the aqueous equilibrium [SiF3(OH)2]⁻ + HF ⇌ [SiF4(OH)(H2O)]⁻; PBE0-D3(BJ)/SMD//B3LYP-D4 with 12 explicit outer waters (remark: not checked against measurements, and ωB97M-V/SMD's mean absolute error on binding constants is 1.8 log units); log K value for the reaction at 25 °C: 2.0
aqueous oxidation of the Si-H bond of SiH-H on an edge of a ten-atom cage cut from silicon and capped with H, as on a (100) face (a cluster model of silicon) by peracetic acid, 3 extra explicit H2O, [etchant] = 1 M, one-step oxidation, not the lowest path found; PBE0-D3(BJ)/SMD//B3LYP-D4 (remark: this method missed its lab check); activation free energy at 25 °C (largest rise from the reactants or any earlier minimum): 112.1 kJ mol⁻¹
gaseous SnEt; ωB97M-V//PBE0-D3(BJ); multiplicity (2S + 1) of the ground state: 2
wurtzite GaN containing 25 at.% ytterbium relative to total cations, cell relaxed to zero stress, single Ga36Yb12N48 SQS, all units switched together via the layered hexagonal phase; r2SCAN (remark: the same calculation in r2SCAN+rVV10 missed its lab check; real films switch at far lower fields); intrinsic coercive field from the maximum slope of the switching path, forward: 27.8 MV/cm; intrinsic coercive field from max. dE/dP along the path, backward switching: 26.3 MV/cm
dissociation of adsorbed SiHF3 into adsorbed SiF3 and H on Mo(110); harmonic transition-state theory on RPBE//rev-vdW-DF2 (remark: it probably has a faster way to split; no saddle, as the path falls straight to the products); log10 of the reverse reaction rate per site in s⁻¹ at unit coverages and 300 °C: 2.0; log10 of the fraction of gas-phase collisions with the surface that lead to reaction at 300 °C: -4.6
ordered Hf0.5Zr0.5O2 (Pc), copper-on-hafnium substitution, polar orthorhombic phase, Hf and Zr in alternate (001) planes, charge +2, spin 3/2, about C1 symmetry, nucleus: O with 1 Hf at 2.04 Å, 1 Zr at 2.15 Å and 1 O at 2.31 Å, 2.88 Å from the atom with the most spin; r²SCAN on HSE06 geometries (remark: a lower, rearranged state exists); quadrupolar coupling constant χ of oxygen-17: -10.8 MHz; net unpaired spin inside the atomic Voronoi polyhedron: 0.662 electrons
gaseous GeFI, name: fluoroiodogermylene; B2GP-PLYP-D3(BJ)//ωB97X-D3(BJ) (remark: not checked against measurements); adiabatic ionization energy: 9.34 eV; EA_adiab: 1.38 eV
the reaction RhF* → Rh* + F* on Rh(111); optB88-vdW//rev-vdW-DF2 (remark: the same calculation in rev-vdW-DF2 missed its lab check); energy barrier for the surface reaction from the adsorbed initial state: 0.69 eV